ZrHfN2 [R-3m], interstitial boron atom | r²SCAN (remark: with one N atom pushed out of its site) | interstitial boron binding energy: -3.19 eV | V(host + one B atom) − V(host): 13.7 Å3
SrGeB2O6 [R-3] | r²SCAN | V/N: 10.8 Å^3/atom
Ga11ZnHf4 [P4mm], (112)-oriented surface | r²SCAN | surface energy per unit area: 1.36 J m⁻²
GaCu4Ce [Cmmm] | r²SCAN | theoretical density: 8.19 g/cc | ΔE vs. competing phases: 0 meV atom⁻¹ | cohesive energy: 3.99 eV per atom | density of states at the Fermi energy: 0.65 per eV per atom
IrPa3Li12Se16 [P1] | r²SCAN (remark: the magnetic order is undecided) | total magnetic moment per atom: 0.06 μ_B/atom
InYCa [P6_3/mmc] | r²SCAN | V/N: 29.2 Å^3/atom
Al2MnSi [P4_2/mnm], (100)-oriented surface, non-spin-polarized | r²SCAN | surface energy per unit area: 2.05 J m⁻²
Hf3Rb2Te6 [C2/m] | GGA-PBEsol | total magnetic moment per atom: 0.00 μ_B/atom